DFT results

WZ AlAs, -3.6% uniaxial strain along [0001] by r2SCAN meta-GGA → mean transverse strain ε_trans 0.717 %
IrCoSi₂ in Pmn2₁, No. 31 by r2SCAN meta-GGA (remark: doubtful) → ρ(300 K) 135.4 μΩ cm
MgInZn₂ in Cmmm, No. 65 by DFT (PBEsol) (remark: without LO-TO splitting) → highest Γ-point phonon frequency 265 cm^-1
YAuAg in Cmcm by r2SCAN meta-GGA → enthalpy of formation -0.67 eV per atom
VCuAl₂ in P4/mmm, No. 123 by r2SCAN meta-GGA → N(E) within ~0.2 eV of EF 0.364 states/eV per atom, ⟨vF⟩ 4.136 10⁵ m/s, free-carrier plasma energy averaged over all directions 4.087 eV, ωp (basal plane) 4.025 eV, ωp ∥ c 4.207 eV, ρ0λ averaged over transport directions 16.66 10⁻¹⁶ Ω m²
CsAcSeTe in R3m by HSE03 → computed band gap Eg 2.51 eV
Sc₃Sb₂Se in Immm, No. 71 by DFT (PBEsol) → enthalpy of formation -1.22 eV per atom
C11b Cr2Al in I4/mmm by DFT-LDA → lowest zone-center optical phonon frequency (negative if imaginary) 225.1 cm^-1
CaIrP in P-6m2 by OFR2 → enthalpy of formation -0.92 eV per atom
AlB2 in P6/mmm by DFT (PBEsol) → N(E) within ~0.2 eV of EF 0.124 states/eV per atom, Hill-averaged shear modulus GH 133.1 GPa, aggregate Young's modulus Y (VRH) 324.3 GPa, single-crystal elastic constant C11 572.8 GPa, single-crystal elastic constant C12 86.74 GPa, single-crystal elastic constant C13 14.54 GPa; vs observed: Young's modulus 500 GPa (single crystal, platelets, tensile, in platelet plane)
Ag₂CdGeS₄ in I4̄2m, No. 121, +2% uniaxial strain along [100], other dimensions held by r2SCAN meta-GGA → computed minimum vertical band gap 0.877 eV; vs observed: unstrained Ag2CdGeS4 (orthorhombic, Pna2_1, Pna21): band gap 2.32 eV
La₃Ge in Pm3̄m, No. 221 by HSE06 hybrid DFT → computed band gap Eg 0.00 eV
TiNbSi₂As₂ in P4mm, No. 99 by HSE06 hybrid DFT → single-crystal elastic constant C33 337.1 GPa, single-crystal elastic constant C44 91.07 GPa, Poisson's ratio from the Hill-averaged bulk and shear moduli 0.213, longitudinal sound speed in the polycrystalline material 7.056 km/s, isotropic aggregate VS 4.261 km/s, Debye temperature from elastic constants 560.6 K
CsRb₂KF₄ in Imm2, No. 44 by PET-MAD-S 1.6 (machine-learned potential) → lowest zone-center optical phonon frequency (negative if imaginary) -62.21 cm^-1
ZrNbSi2 in P21/m by PET-OMat-S (machine-learned potential) → volume per atom 16.6 Å³ per atom
Pb4CGe3 in P-4m2, +3% biaxial strain in the (001) plane, other dimensions held by DFT (PBEsol) (remark: without LO-TO splitting) → highest Γ-point phonon frequency 340 cm^-1
HfMoB₄ in P6/mmm, No. 191 by PET-OMAD-S (machine-learned potential) → Hill-averaged shear modulus GH 185.3 GPa, aggregate Young's modulus Y (VRH) 448.6 GPa, single-crystal elastic constant C11 538.9 GPa, single-crystal elastic constant C12 88.56 GPa, single-crystal elastic constant C13 184.4 GPa, single-crystal elastic constant C33 348.1 GPa
GaB2P2Sb in P3m1, at 10 GPa by r2SCAN meta-GGA → length of lattice vector a 3.502 Å, c lattice constant 8.704 Å, crystal density 4.939 g/cm^3, ⟨dNN⟩ 2.067 Å, min. Ga–1NN distance 2.220 Å, maximum first-shell Ga–neighbour separation r_max 2.282 Å
Li₄SSe in R3̄m, No. 166 by HSE06 hybrid DFT → computed band gap Eg 3.87 eV
AlGa3S2Se4 in Cm by DFT (PBEsol) → bulk modulus B0 27 GPa
B₂NP in R3m, No. 160, +3% biaxial strain in the (10-10) plane by GW (G0W0@HSE06) → computed band gap Eg 1.08 eV
Ta₃WCo₂ in Fmm2, No. 42 by optB86b-vdW → N(E) within ~0.2 eV of EF 0.869 states/eV per atom
Sc₂Br₄ICl in Cm, No. 8 by rVV10 → effective mass of electrons 1.29 m_e
Ga6P2As3Sb in P3m1 by PET-MAD-S 1.6 (machine-learned potential) → enthalpy of formation -0.39 eV per atom